Simulation summary

With B2GP-PLYP-D3(BJ)//ωB97X-D3(BJ), we obtain for the gas-phase ion-pair formation e⁻ + CoClBr2 → CoBr2⁺ + Cl⁻ + e⁻ (remark: not checked against measurements; a ground state's spin is unsure) a thermochemical onset at 0 K of 8.32 eV.
Calculations on the gas-phase dissociative ionization e⁻ + Cu(acac)(C2H4) → Cu(C2H4) + acac⁺ (rearranged) + 2 e⁻ (acac: acetylacetonato) with B2GP-PLYP-D3(BJ)//ωB97X-D3(BJ) (remark: not checked against measurements) yield a thermochemical onset at 0 K of 13.33 eV.
Calculations on the gas-phase ion-pair formation e⁻ + 1,3,5-C6H3F3 → C6H2F3⁺ (SMILES Fc1[c]c(F)cc(F)c1) + H⁻ + e⁻ (parent molecule: 1,3,5-trifluorobenzene) with PBE0-D3(BJ)//ωB97X-D3(BJ) (remark: not checked against measurements) yield a thermochemical onset at 0 K of 13.72 eV.
With PBE0-D3(BJ)//ωB97X-D3(BJ), we obtain for the H⁻ + SbH2⁺ ion-pair channel of gas-phase SbH3 under electron impact (remark: not checked against measurements) a thermochemical onset at 0 K of 10.86 eV.
With r2SCAN-D4//ωB97X-D3(BJ), we obtain for the gas-phase dissociative electron attachment e⁻ + CoMe(CO)2 → Co(CO)2⁻ + CH3 (remark: not checked against measurements; a ground state's spin is unsure) a thermochemical onset at 0 K of 0.75 eV.
With ωB97M-V//ωB97X-D3(BJ), we obtain for F atom elimination from LaFCl2 upon gas-phase electron capture to leave the LaCl2⁻ anion (remark: not checked against measurements) a thermochemical onset at 0 K of 5.60 eV.
With PBE0-D3(BJ)//ωB97X-D3(BJ), we obtain for Cl atom elimination from PbCl3 upon gas-phase electron capture to leave the PbCl2⁻ anion (remark: not checked against measurements) a thermochemical onset at 0 K of -0.58 eV.
With r2SCAN-D4//ωB97X-D3(BJ), we obtain for electron-impact dissociative attachment of GeCl3(NiPr2) gas forming GeCl2(NiPr2) and Cl⁻ (remark: not checked against measurements) a thermochemical onset at 0 K of 0.06 eV.